Simulation summary

| Compound | Symmetry | Theory | Highest zone-centre vibration of the computed cell [cm⁻¹] |
|---|---|---|---|
| molybdic anhydride (MoO3) | P4/nmm, tetragonal | PBEsol | 986.9 |
| HfLaNaO6Sn | I-4, tetragonal | SevenNet-0 (machine-learned potential) | 759.7 |
| Li2NbO6Ta | C2, monoclinic | PBEsol | 761.2 |
| hafnium titanate (HfTiO4) | I-4m2, tetragonal | PBEsol | 855.9 |